{"compound": "Si", "space_group": "Fd-3m", "system": "iron interstitial at the 90° Shockley partial, Burgers vector 1/6⟨112⟩, line along ⟨110⟩, glide plane (111), core structure: glide set, with the single-period reconstruction, one defect per 15.4 Å of line", "method": "HSE06 on r2SCAN geometries", "remark": "the same calculation in r2SCAN missed its lab check; for the charge and state that HSE06 prefers; the clean core has a lower form, which was corrected for", "binding energy to the dislocation (positive if they attract, Fermi level 0.1 eV above the valence band) [eV]": 0.26, "binding energy to the dislocation (positive if they attract, Fermi level 0.98 eV above the valence band) [eV]": 0.22}